Q: What does HSE06-D3(BJ)//r2SCAN+rVV10 give for the reaction Mo(CO)6 → MoC6O6(NH2)* (in which the surface's Si-N bond parts, with what it took from the surface in brackets) at a full inhibitor layer of 1,2,4-triazole (bound by triazole + NH2* → C2H2N3* + NH3; 3.4 per nm²) on NH₂/NH-terminated amorphous Si₃N₄ (4.3 NH₂/nm², 4.3 NH/nm²) (1.16 nm² periodic slab model) (remark: not checked against measurements; its edge-sharing tetrahedra may be unusually reactive; one patch of a glass that a learned potential made; the slab has a lower form)?
A: The transition-state energy (relative to the separated reactants) is 1.31 eV, the activation barrier (from the adsorbed state) is 1.99 eV, the shift of the transition-state energy by the inhibitor (inhibited less uninhibited surface, each at its best site) is 0.43 eV and the reaction energy (from the separated reactants to the adsorbed products) is -0.39 eV.

Q: What does optB88-vdW//rev-vdW-DF2 give for the reaction Mo((CH3)3CNH)((CH3)3CN)(NH)* + H* → Mo((CH3)3CN)(NH)* + (CH3)3CNH2* on Mo/N-terminated β-Mo2N(001) (remark: the same calculation in rev-vdW-DF2 missed its lab check)?
A: The activation barrier from the separately adsorbed reactants is 1.83 eV.

Task: estimate the RPBE result for the Ti vacancy on Al/Ti-terminated D022 Al3Ti(112) (ideal bulk-truncated surface) (remark: the same calculation in r2SCAN missed its lab check on pure metals' adatoms; uses lower magnetic states in which it wasn't relaxed; this ideal face wouldn't be stable in equilibrium).
Answer: migration barrier (along [11-1]) 3.86 eV

Q: What does r2SCAN give for an O atom (neighbours Ga at 1.82 Å (which has 3 O), Zn at 1.96 Å (4 O), In at 2.19 Å (5 O); 1.95 Å from the defect) at an O vacancy (charge +1; the missing O was bonded to 3 Ga; nearest metals Ga at 1.9 Å, Ga at 1.9 Å, Ga at 2.2 Å, Ga at 2.9 Å and Zn at 3.4 Å) in a-InGaZnO₄ (cooling rate 3 K/ps) (remark: not checked against measurements; a learned potential made the glass; this form is never the stable one in HSE06)?
A: The isotropic ¹⁷O hyperfine coupling is -30.3 MHz, the principal ¹⁷O hyperfine value (smallest in size) is -16.4 MHz, the principal ¹⁷O hyperfine value (middle in size) is -17.0 MHz and the principal ¹⁷O hyperfine value (largest in size) is -57.6 MHz.